Q: What does HSE06 hybrid DFT give for the O(i)-Zr(In) associate in bixbyite In2O3 (Ia-3) (charge 0, spin 1/2, on the In site with 6 O at a mean 2.19 Å, about C1 symmetry, nucleus: O with 1 Zr at 2.01 Å, 1 O at 2.09 Å and 1 In at 2.10 Å, part of the defect and with the most spin) (remark: this charge is never the stable one)?
A: The principal ¹⁷O hyperfine value (smallest in size) is 43.8 MHz, the principal ¹⁷O hyperfine value (middle in size) is 44.2 MHz, the principal ¹⁷O hyperfine value (largest in size) is -232 MHz and the core-polarization part of the isotropic ¹⁷O hyperfine coupling is 80.3 MHz.

Q: What does HSE06 hybrid DFT give for La on Hf's site next to a vacancy of O in HfZrO4 (Pc) (polar orthorhombic phase, Hf and Zr in alternate (001) planes, charge +2, spin 1/2, on the O site with 2 Hf and 1 Zr at a mean 2.11 Å, about C1 symmetry, nucleus: O with 2 Hf at 2.14 to 2.20 Å, 1 Zr at 2.28 Å and 1 O at 2.33 Å, with the most spin) (remark: the defect's images may have set the spin's place)?
A: The principal ¹⁷O hyperfine value (smallest in size) is 44.9 MHz, the principal ¹⁷O hyperfine value (middle in size) is 46.4 MHz, the principal ¹⁷O hyperfine value (largest in size) is -254 MHz and the core-polarization part of the isotropic ¹⁷O hyperfine coupling is 86.0 MHz.